According to r2SCAN on r2SCAN+rVV10 geometries, a surface Ru atom (bonded to 9 Ru, and to Pt of the adsorbate; level with the adsorbate-free surface's top heavy atom; one of 3 alike) beside reacted Pt(MeCp)Me3 (split into C2H6Pt (on Ru), C6H7 (on Ru) and CH3 (on Ru)) on pristine ruthenium (0001) substrate (adsorbate coverage of 0.99 per nm²) (remark: other products may be lower) has a ground-state partial charge on Ru from Bader analysis of 0.01 e, a QTAIM charge of Ru in the presence of the core hole, including the hole's charge of -0.29 e and a range of initial-state Ru 3d5/2 core-level shifts among like atoms (max − min) of 0.26 eV.